First-principles data

Within rVV10, a (0001) film of Ba2NiF6 (about 9 Å thick (on the ordered crystal's own axes), with Pb for the outermost Ba) is found to have a net moment of 0.22 μB/atom.

Within r²SCAN, orthorhombic Cu2HgGeSe2Te2 (space group #42) is found to have a volume of 25.9 Å³/atom.

Within HSE, a 2D sheet of orthorhombic TaWSe4 (space group #51) (2 layers) is found to have a work function of 5.53 eV.

Within GGA-PBEsol, In5AlAs2P2Sb2 (space group Pm) is found to have a volume of 28.4 Å³/atom.

Within r2SCAN+rVV10, the (110) surface of SrPdTe (space group I41md) (4.7 Å film) is found to have a surface energy of 0.71 J/m2.

Within GGA-PBEsol, the (11-20) facet of rhombohedral SrIn2SnO6 (space group #148) (11.1 Å film) is found to have a surface energy of 1.05 J/m2.

Within BEEF-vdW, the point defect S_B in rhombohedral NpB2C (space group #166) (1 in 12) is found to have a density of states within about 0.4 eV of the Fermi level of 1.165 states/eV per atom, a spin polarisation near the Fermi level of 72.83 %, a net spin moment of the cell of 20.29 μB and a largest spin moment on one atom of 3.452 μB.

Within r2SCAN+rVV10, Ni substituting for Ir (site 1 of 3) in Y2Ir4CoSi3 (space group P-4m2) (1 in 16) is found to have a density of states within about 0.4 eV of the Fermi level of 0.479 states/eV per atom, a spin polarisation near the Fermi level of -1.87 %, a net spin moment of the cell of 7.649 μB and a largest spin moment on one atom of 2.001 μB.

Within GGA-PBEsol, rhombohedral In3Ga2PSb4 (space group #160) (remark: without LO-TO splitting) is found to have a top optical phonon of 298 cm-1.

The point defect Po_S in orthorhombic Mg2OS (space group #59) (1 in 8) was studied in DFT-LDA (remark: doubtful: it includes the strain energy of another functional's geometry), where its substitution energy equals 3.17 eV.

Within GGA-PBEsol, the neutral point defect V_N (next to 2 Al and 4 Sc) in tetragonal Sc4AlN5 (space group #87) (30-atom cell) is found to have a calculated widest gap near the Fermi level of 0.362 eV and a calculated gap between filled and empty levels of 0.000 eV.

Within DFT-LDA, the point defect Zr_Sc in trigonal discandium carbide (space group #164) (1 in 18) is found to have a density of states within about 0.4 eV of the Fermi level of 0.877 states/eV per atom.

Li substituting for Cu in ZrCuSi (space group Pnma) (1 in 8) was studied in HSE, where its density of states within about 0.4 eV of the Fermi level equals 0.333 states/eV per atom.

monoclinic Pb2Cd2S3Te (space group #8) was studied in GGA-PBEsol, where its bulk modulus equals 54 GPa.

Within HSEsol, the (100) facet of orthorhombic thallium(III) fluoride (space group #62) (8.8 Å film) is found to have an ionization energy of 9.75 eV.

Within optPBE-vdW, the point defect N_Se (site 3 of 3) in rhombohedral Mo4Se7S (space group #160) (1 in 14) is found to have a calculated gap between filled and empty levels of 0.000 eV.

Within HSEsol, orthorhombic TiNb5 (space group #65) is found to have a density of states within about 0.2 eV of the Fermi level of 1.172 states/eV per atom.

The point defect P_S in tetragonal Cu3AlS4 (space group #121) (1 in 16) was studied in r²SCAN, where its density of states within about 0.4 eV of the Fermi level equals 0.591 states/eV per atom.

orthorhombic CaZnIn4 (space group #63) was studied in HISS (remark: doubtful), where its density of states within about 0.4 eV of the Fermi level equals 0.309 states/eV per atom.

Within HSE06+D3, a sheet of InSiS3 (space group P-31m) (2 layers) is found to have a cleavage energy of 0.21 J/m2.

Within LDA (VWN), tetragonal Sc2Pt10SbAs (space group #139) (remark: doubtful: the average over energy may be far from the value at the Fermi level itself, and can even change the other way) is found to have a density of states within about 0.4 eV of the Fermi level of 0.240 states/eV per atom.

Within GGA-PBEsol, the (100) facet of orthorhombic IrCo4Al5 (space group #65) (8.1 Å film) is found to have a work function of 4.98 eV.

hexagonal Zr2Co3Al (space group #194) was studied in EAM (force field), where its bulk modulus equals 137 GPa.

The (110) facet of orthorhombic lithium peroxide (space group #62) (7.9 Å film) was studied in TASK, where its electron affinity equals 0.67 eV.